Simulation summary

At the HISS level, an O vacancy with added N near the interface of monoclinic HfO2(001) on amorphous SiO2 (5.9 Å into the monoclinic HfO2 from interface 1) (remark: one site in one model; shallow levels aren't counted; a nearby site is lower; a lower state of another sort isn't counted; a more oxidized form may be more stable) shows a stable charge with the Fermi level at the VBM of monoclinic HfO2 of 5 e and a stable charge with the Fermi level at the CBM of monoclinic HfO2 of -1 e.